Computed values

formula & system & theory & remark & change in the cell's dipole moment on adsorption (positive if its positive end points outward) [e Å] & ZPE correction to the adsorption energy [eV] & ΔS_ads (harmonic, 250 °C, 1 bar) [J/(mol K)] \\
\hline
a-SiO₂ (4.1 OH/nm²) & TiI4 adsorbed, simulation cell cross-section 1.45 nm² & r2SCAN+rVV10 & one patch of a glass that a learned potential made; the slab has a lower form & -0.41 & 0.00 & -201 \\